First-principles data

When the surface reaction cyclo[CH(CH₂CH₃)CH₂CH₂CH₂CH₂](ads) → cyclo[C(CH₂CH₃)CH₂CH₂CH₂CH₂](ads) + H(ads) on RuAl(110) with mixed Al/Ru termination is calculated with optB88-vdW//rev-vdW-DF2 (remark: not checked against measurements), the ΔrE for separately adsorbed species is 0.41 eV.

When an O atom (neighbours Ga at 1.85 Å (which has 4 O), Ga at 1.95 Å (5 O), Zn at 2.10 Å (4 O), In at 2.24 Å (5 O); 2.92 Å from the defect) at an O vacancy (charge +2; the missing O was bonded to 2 In and 1 Ga; nearest metals In at 2.6 Å, In at 2.6 Å, Zn at 2.8 Å, In at 2.9 Å and Ga at 3.1 Å) in amorphous InGaZnO4 (cooled at 270 K/ps) (1 eV broadening, energy scale calibrated to ZnO's measured peak) is calculated with r²SCAN with half a core hole (remark: not checked against measurements; a learned potential made the glass), the O K-edge absorption intensity at the top of peak 1 of 2 (as a cross section) is 1.65 Mb and the O K-edge XAS peak cross-section (peak 2 of 2) is 0.59 Mb.

We ran HSE06 hybrid DFT on interstitial H near the interface of HfO2 on Ge(001) (1.2 Å into the Ge from interface 2, the lower (001) face of Ge against HfO2, bonded to 1 O at charge +1, bonded to 1 O at charge -1) (remark: one site in one model; includes a wider rearrangement of the stack; the H stays a proton, with its electrons on the stack's own atoms; its depth differs with its charge; this method missed its lab check) and found that its effective Hubbard correlation energy U of the defect at charge 0 is -0.69 eV.

We ran r2SCAN meta-GGA on a vacancy of N next to interstitial H in BN [F-43m] (charge 0, C3v symmetry, atom: the defect's H, with 1 B as neighbours) and found that its highest single-atom vibrational wavenumber with all other atoms frozen is 3129 1/cm, its Einstein wavenumber along the intermediate principal axis (all other atoms fixed) is 1100 1/cm and its lowest principal Einstein frequency of the atom with the rest of the lattice held fixed is 1083 1/cm.